Computed values

Crystal  Space group  Case  Theory  Result
bare Pd(111)  -  surface Pd atom (bonded to 9 Pd, and to N of the adsorbate; 0.2 Å above the adsorbate-free surface's top heavy atom; one of 2 alike) beside intact adsorbed Hf(NMe2)4, coverage 0.95 per nm²  r2SCAN on r2SCAN+rVV10 geometries  Pd Bader charge (ground state) 0.14 e; net Bader charge of the core-ionized palladium atom, core-hole charge included 0.26 e
tetragonal Ti2CN  I41/amd  diffusion of interstitial palladium, alloy with an ordered atomic arrangement  DFT-r2SCAN  Q_Bader(Pd), lowest-energy state -0.75 e; magnetic moment of the palladium atom in the minimum-energy configuration 0 μB; relaxation volume in the lowest-energy state 20.8 Å^3; closest Pd-C contact in the lowest-energy structure 2.07 angstrom; closest Pd-Ti contact in the lowest-energy structure 2.35 angstrom
Ru2Al3  I4/mmm  Pd migration by the vacancy mechanism, on Ru's site, paired with a vacancy of Ru  DFT-r2SCAN  Q_Bader(Pd), lowest-energy state -2.27 e; magnetic moment of the palladium atom in the minimum-energy configuration 0 μB; relaxation volume in the lowest-energy state 0.0 Å^3; closest Pd-Al contact in the lowest-energy structure 2.54 angstrom; closest Pd-Ru contact in the lowest-energy structure 2.95 angstrom
hexagonal molybdenum monocarbide (MoC)  P-6m2  diffusion of interstitial palladium  DFT-r2SCAN  Q_Bader(Pd), lowest-energy state -0.42 e; magnetic moment of the palladium atom in the minimum-energy configuration 0 μB; relaxation volume in the lowest-energy state 18.9 Å^3; closest Pd-C contact in the lowest-energy structure 2.01 angstrom; closest Pd-Mo contact in the lowest-energy structure 2.34 angstrom
Re  P63/mmc  Pd migration by the vacancy mechanism, on Re's site, paired with a vacancy of Re  DFT-r2SCAN  QTAIM (Bader) net atomic charge of Pd at the saddle point -0.37 e; transition-state palladium magnetic moment 0 μB; V_rel (saddle point) -2.1 Å^3; closest Pd-Re contact in the saddle-point configuration 2.58 angstrom